Task: estimate the G0W0 from r²SCAN result for ordered In₀.₅Ga₁.₅O₃ (Cm, #8) (start: r²SCAN, carriers: both).
Answer: mh* (G0W0, heaviest direction) 41.74 m_e, assured hole DOS mass mdh from single-shot GW 5.35 m_e, p-type Fermi surface complexity factor Nv*K* from G0W0 4.9 and assured hole complexity factor (G0W0) 4.9

Q: What does r2SCAN give for Ba₂O₅U (C2/c, #15)?
A: The net magnetic moment μ is 0.00 Bohr magnetons per atom.

Q: What does HSE06 give for Ba7BeGe8O24 (P1)?
A: The average volume per atom is 17.2 Å³ per atom.

Q: What does r²SCAN+rVV10 give for Nb2Pt3 (Immm)?
A: The net magnetic moment μ is 0.00 Bohr magnetons per atom.